Compound; Theory; Remark; Result
OH on Se's site in free-standing monolayer PdSe2 (pentagonal); rev-vdW-DF2; "a lower bound, as the guest's own compounds aren't counted; not checked against measurements"; "ΔHf of the neutral defect, Se-rich, O referenced to O₂ gas and H to H₂ gas -0.50 eV; ΔHf of the neutral defect, Pd-rich, O referenced to O₂ gas and H to H₂ gas -0.69 eV"
freestanding InSe monolayer with one Se atom replaced by SH; rev-vdW-DF2; "depends on the cell's size; not checked against measurements"; formation energy when neutral (from α-S, H2 gas and solid Se) 1.41 eV
arsenic on the nitrogen site in freestanding monolayer h-BN; HSE06; "depends on the cell's size; a lower bound, as the guest's own compounds aren't counted; not checked against measurements"; "uncharged-defect formation energy (B-rich, μ_As from solid As) 2.14 eV; uncharged-defect formation energy (N-rich, μ_As from solid As) 4.81 eV"
substitutional NH on the Te site in a freestanding 2H-MoTe₂ monolayer; HSE06; "a lower bound, as the guest's own compounds aren't counted; not checked against measurements"; "ΔHf of the neutral defect, Mo-rich, N referenced to N₂ gas and H to H₂ gas -0.51 eV; ΔHf of the neutral defect, Te-rich, N referenced to N₂ gas and H to H₂ gas -0.01 eV"
substitutional vanadium (V_W) in free-standing ML 2H-WS₂ at 4% tensile biaxial strain; HSE06; "a hybrid suits the metal reservoir poorly; a lower bound, as the guest's own compounds aren't counted; not checked against measurements"; "formation energy at q = 0 under tungsten-rich conditions with body-centered cubic vanadium as the V source -0.26 eV; formation energy at q = 0 under sulfur-rich conditions with body-centered cubic vanadium as the V source -2.84 eV"
Se on W's site in free-standing monolayer WSe2 (2H) under 4% biaxial tension; r²SCAN+rVV10; not checked against measurements; "formation energy when neutral (from solid Se and bcc W) 3.63 eV; energy of formation when neutral, tungsten-rich environment 4.37 eV; energy of formation when neutral, selenium-rich environment 2.15 eV"
Ti adatom on freestanding monolayer 2H-MoS₂ under 4% biaxial tensile strain; r²SCAN+rVV10; not checked against measurements; E_f (q = 0) vs. hcp Ti 1.44 eV
Ag_Pt in free-standing monolayer 1T-PtSe₂; rev-vdW-DF2; "a lower bound, as the guest's own compounds aren't counted; not checked against measurements"; "energy of formation when neutral, platinum-rich, taking silver from its fcc crystal 2.19 eV; energy of formation when neutral, selenium-rich, taking silver from its fcc crystal 1.31 eV"
Ge_Se defect in a free-standing 2H-MoSe₂ monolayer; HSE06; not checked against measurements; formation energy when neutral (from diamond-structure Ge and solid Se) 3.00 eV
Ti-adatom defect on free-standing monolayer PdS₂ in the pentagonal phase; HSE06; "a hybrid suits the metal reservoir poorly; not checked against measurements"; E_f (q = 0) vs. hcp Ti -1.04 eV
a vacancy of S beside a vacancy of S in the same plane in free-standing monolayer MoSSe (Janus 2H); HSE06; "the same atoms are lower as another defect; not checked against measurements"; charge-neutral formation energy, α-S reference 6.25 eV
free-standing GaS monolayer with an Cl adatom; r²SCAN+rVV10; not checked against measurements; neutral-state formation energy with gaseous Cl₂ as the reference phase 0.05 eV